Computed values

1. Ba2GeTe2S2 in P2_1/m: r2SCAN+rVV10 one-dimensional r.m.s. amplitude of vibration of barium atoms at 0 K 0.042 Å, one-dimensional r.m.s. amplitude of vibration of germanium atoms at 0 K 0.043 Å, one-dimensional r.m.s. amplitude of vibration of tellurium atoms at 0 K 0.045 Å, one-dimensional r.m.s. amplitude of vibration of sulfur atoms at 0 K 0.055 Å